First-principles data

With r²SCAN+rVV10, we obtain for the PH3 + bare siloxane-terminated α-quartz SiO2(0001) system (adsorbed without dissociation, 0.70/nm²) a surface preparation energy (distortion to the adsorption geometry) of 0.00 eV, a molecular deformation energy on adsorption of 0.00 eV, an interaction energy of the deformed adsorbate and surface of -0.16 eV, a nonlocal vdW term of the adsorption energy of -0.11 eV, an adsorption-induced change in zero-point energy of 0.03 eV and a highest harmonic vibrational frequency of the adsorbate of 2414 cm⁻¹.